{"compound": "ordered Cd0.75Zn0.25Te", "space_group": "#121", "method": "r2SCAN+rVV10", "modulus of elasticity in shear [GPa]": 16, "Young's modulus E [GPa]": 42}
{"compound": "Ga4SnO8", "space_group": "#12", "method": "derived from DFT (r2SCAN)", "energy gap Eg of the r²SCAN calculation used as input to G₀W₀ [eV]": 2.91}